DFT results

crystal & system & theory & remark & result \\
\hline
clean (010) face of orthorhombic NiSi (Pnma, shortest axis b) & surface Si atom (bonded to 4 Ni and Si, and to O of the adsorbate; level with the adsorbate-free surface's top heavy atom) beside reacted WOCl4 (split into Cl3OW (on Ni and Si) and Cl (on Si)), coverage 0.89 × 10¹⁴ cm⁻² & r2SCAN on r2SCAN+rVV10 geometries & the thin slab distorts; the surface is metastable, as it has a lower form; other products may be lower & Si Bader charge (ground state) 1.00 e; Bader atomic charge q(Si) in the core-hole final state, hole charge counted 0.35 e \\
amorphous SiO2 with 4.1 Si-CH3 per nm² & surface Si atom (bonded to 2 O and C, and to O of the adsorbate; 1.8 Å below the adsorbate-free surface's top heavy atom) beside reacted acetic acid (turned into C3H7O2 (with CH3 from the slab, on Si)), coverage 0.69 per nm² & r2SCAN on r2SCAN+rVV10 geometries & one small patch, and a learned potential made the glass; other products may be lower & Si Bader charge (ground state) 3.12 e; Bader atomic charge q(Si) in the core-hole final state, hole charge counted 3.02 e \\
Si(100)-(2×1), with one H on each dimer atom & surface Si atom (bonded to 2 Si, and to 2 F of the adsorbate; level with the adsorbate-free surface's top heavy atom) beside reacted F2 (split into 2 × F (on Si)), coverage 0.85 per nm² & r2SCAN on r2SCAN+rVV10 geometries & other products may be lower & Si Bader charge (ground state) 1.44 e; Bader atomic charge q(Si) in the core-hole final state, hole charge counted 0.88 e \\
NH2/NH-terminated a-Si3N4 (4.3 NH2 nm⁻², 4.3 NH nm⁻²) & surface Si atom (bonded to 3 N, and to F of the adsorbate; 1.8 Å below the adsorbate-free surface's top heavy atom; Si-N 1.68 to 1.72 Å, Si-adsorbate F 1.61 Å) beside reacted F2 (split into 2 × F (on Si)), coverage 0.86 × 10¹⁴ cm⁻² & r2SCAN on r2SCAN+rVV10 geometries & one small patch, and a learned potential made the glass; the surface is metastable, as it has a lower form; other products may be lower & Si Bader charge (ground state) 3.13 e; Bader atomic charge q(Si) in the core-hole final state, hole charge counted 3.19 e \\
CoSi2(111) without adsorbates, its outer trilayer consisting of one Co plane between two Si planes & surface Si atom (bonded to 3 Co and 3 Si, and to N of the adsorbate; 0.1 Å below the adsorbate-free surface's top heavy atom) beside intact adsorbed aniline, coverage 0.91 × 10¹⁴ cm⁻² & r2SCAN on r2SCAN+rVV10 geometries & - & Si Bader charge (ground state) 0.83 e; Bader atomic charge q(Si) in the core-hole final state, hole charge counted -0.05 e \\
amorphous Al2O3 with 7.2 OH groups/nm² & Si atom (bonded to F and 3 C) of intact adsorbed SiMe3F, coverage 0.90 × 10¹⁴ cm⁻² & r2SCAN on r2SCAN+rVV10 geometries & one small patch, and a learned potential made the glass; the surface is metastable, as it has a lower form & Si Bader charge (ground state) 2.90 e; Bader atomic charge q(Si) in the core-hole final state, hole charge counted 2.13 e; increase in the adsorbate's Bader electron population with the core hole (an overestimate of the charge transfer) 0.07 \\
bare C54-phase TiSi2(001) & surface Si atom (bonded to 2 Si and 4 Ti, and to Si of the adsorbate; 0.1 Å above the adsorbate-free surface's top heavy atom; one of 2 alike) beside reacted SiH2I2 (split into SiH2 (on Si and Ti) and 2 × I (on Ti)), coverage 0.64 × 10¹⁴ cm⁻² & r2SCAN on r2SCAN+rVV10 geometries & the thin slab distorts; the surface is metastable, as it has a lower form; other products may be lower & Si Bader charge (ground state) -0.38 e; Bader atomic charge q(Si) in the core-hole final state, hole charge counted -1.22 e \\
an extra Si atom in amorphous Ti35Al15N50 & relaxed from the largest voids, mean over sites & r2SCAN & a learned potential made the glass & net Bader charge on Si at the saddle point of the lowest-barrier jump 1.39 e; QTAIM atomic volume of Si at the saddle point of the hop with the smallest migration barrier 11.5 Å3; local magnetic moment of Si at the transition state of the lowest-barrier jump 0.0 μB; closest-atom distance from Si at the transition state of the lowest-barrier diffusion hop 1.79 Å \\